DFT results

amorphous InGaZnO4 of low density (4.75 g/cm³), O atom (bonded to 1 In, 1 Ga and 1 Zn at 1.87 to 2.12 Å), defect-free, quenched sample 4 | HSE06 on r²SCAN geometries (remark: such values missed their lab check; a learned potential made the glass) | ¹⁷O quadrupole coupling constant (C_Q): 5.03 MHz
gas-phase silylation Mo(CH2CHCH2)Cp(CO)2 + Si2H6 → Mo(SiH3)Cp(CO)2 + SiH3CH2CHCH2 | PBE0-D3(BJ)//ωB97X-D3(BJ) (remark: not checked against measurements) | molar reaction enthalpy Δ_rH at T = 298 K: 48.7 kJ/mol
solid W(C20H30Si)H2 (C20H30Si has SMILES Cc1c(C)c(C)[c-]([Si](C)(C)[c-]2c(C)c(C)c(C)c2C)c1C), molecular crystal, space group P-1, Z = 4 in the primitive cell | PBE0-D4//rev-vdW-DF2 (remark: the same calculation in rev-vdW-DF2 missed its lab check on differences between like compounds) | static sublimation energy without vibrational contributions: 116.4 kJ/mol | heat of sublimation at 298 K (approximated as static energy − 2RT): 111.4 kJ/mol | D4 vdW part of the vibrationless sublimation energy: 130.1 kJ/mol
an isolated pair of neutral Co and Cs atoms, lowest electronic state found, relative to the separate atoms | scalar-relativistic ωB97M-V (remark: not checked against measurements) | pair potential V(r) at r = 0.3 Å: 9049.0 eV | pair potential V(r) at r = 0.35 Å: 6085.0 eV | pair potential V(r) at r = 0.4 Å: 4269.8 eV | pair potential V(r) at r = 0.45 Å: 3036.6 eV | pair potential V(r) at r = 0.5 Å: 2164.9 eV | pair potential V(r) at r = 0.6 Å: 1173.0 eV
reaction Al(N(CH3)2)(C2H5)2* → Al(N(CH3)2)(C2H5)* + C2H5* on Al/Sc-terminated Al3Sc(111) | harmonic transition-state theory on optB88-vdW//rev-vdW-DF2 (remark: the same calculation in rev-vdW-DF2 missed its lab check on barriers) | log₁₀ of the forward rate constant k_f (s⁻¹) at 200 °C: 7.4 | log₁₀ of the forward rate constant k_f (s⁻¹) at 300 °C: 8.4 | log₁₀ of the forward rate constant k_f (s⁻¹) at 400 °C: 9.0 | base-10 logarithm of the per-site reverse rate constant in s⁻¹ at 300 °C and unit coverages: 7.1 | log10 of the reaction probability per gas-surface collision at 300 °C: 0.0
baddeleyite (O2Zr), S_O, O site with 3 Zr ligands, mean bond length 2.09 Å, net spin moment 1 μB when the charge is +3 and 0 μB when it is +2, metastable geometry at charge +2 | HSE06 + one-dimensional multiphonon theory (remark: it has rearranged away from the named sites; one charge is never the lowest (negative U); the host also self-traps holes; the repulsion is overstated; such values missed their lab check badly, and real capture can be far faster) | σ_p (direct multiphonon, 300 K, q = +2): 2e-19 cm² | σ_p (direct multiphonon, 150 K, q = +2): 9.2e-21 cm² | σ_p (direct multiphonon, 450 K, q = +2): 7.9e-19 cm² | C_p (300 K, direct multiphonon capture, defect charge q = +2 before capture): 1.3e-12 cm³/s | E_a(σ_p) near 300 K, q = +2 before capture: 0.10 eV
amorphous multicomponent oxide with In, Ga and Zn cations in a mole ratio of 10:1:1, O atom (bonded to 3 In and 1 Ga; 2.67 Å from the defect) at interstitial H (charge +1; as a hydroxyl; nearest metals In at 2.5 Å, In at 2.7 Å, Ga at 2.7 Å, In at 2.8 Å and In at 2.9 Å) | r2SCAN meta-GGA (remark: such values missed their lab check; a learned potential made the glass; includes a lasting rearrangement of the glass) | ¹⁷O quadrupole coupling constant (C_Q): -2.02 MHz | η (EFG): 0.79
vacant O site in amorphous In–Zn oxide (In:Zn = 1:2), mean over samples, Fermi level at the conduction band minimum, against ½O2 | HSE06 hybrid DFT (remark: a learned potential made the glass; not checked against measurements) | formation energy at the most stable site in charge state +2: 1.61 eV | formation energy at the most stable site in charge state 0: 2.41 eV
the gas-phase dissociative ionization e⁻ + PF2Cl → PF2⁺ + Cl + 2 e⁻ | ωB97M-V//ωB97X-D3(BJ) (remark: not checked against measurements) | thermochemical threshold E_th(0 K): 12.48 eV
monoclinic HfO2 (P21/c), interstitial Ag, net spin 0 μB at charge +3 and 1 μB at charge +2 | DD-r²SCAN (remark: the host also self-traps holes; such values missed their lab check) | vertical optical emission energy, defect to valence band, charge +2 before capture: 0.34 eV | Franck-Condon photoionization energy for hole release from charge +3: 2.65 eV
hydroxylated α-quartz SiO2(0001) (9.7 geminal silanols/nm²), etch step (*O)SiF3 + PF5(g) → *OPF4 + SiF4(g) (PF5 breaking the last Si-O back bond; once the site has reacted with 1 HF), in-plane cell area of 1.44 nm² | r²SCAN+rVV10 (remark: other bonds change too) | ZPVE term in ΔE_r (sep. reactants → sep. products): -0.01 eV
an adlayer of atomic N on Ir(211), 1.09 nm² cell | r²SCAN+rVV10//rev-vdW-DF2 (remark: the surface itself rearranges; at best metastable in rev-vdW-DF2) | average formation energy per adsorbate at a coverage of 19.2 nm⁻², relative to gas-phase N2: 0.89 eV
gaseous TaMe4, name: tetramethyltantalum | ωB97M-V//ωB97X-D3(BJ) | Ta(5d) character of the attached electron's orbital at the anion's equilibrium geometry: 85 % | H(1s) character of the attached electron's orbital at the anion's equilibrium geometry: 11 % | r.m.s. radius of the attached electron's orbital in the geometry-optimised anion: 1.6 Å
gaseous WBr4, name: tungsten tetrabromide | r²SCAN-D4//ωB97X-D3(BJ) (remark: not checked against measurements) | vertical IP: 7.80 eV | AIE: 7.67 eV | E(neutral) − E(anion) with both at the neutral equilibrium geometry: 1.60 eV | EA_adiab: 2.09 eV | anion vertical detachment energy: 2.57 eV
rutile TiO2 (P42/mnm), Mo on Ti's site | DD-RSH-CAM | luminescence band width at 300 K for capture of a hole by the defect with charge +1: 0.74 eV
gas-phase dissociative ionization e⁻ + MoCp2Me2 → MoCpMe2 + Cp⁺ + 2 e⁻ | ωB97M-V//ωB97X-D3(BJ) (remark: not checked against measurements; a ground state's spin is unsure) | thermochemical threshold E_th(0 K): 11.96 eV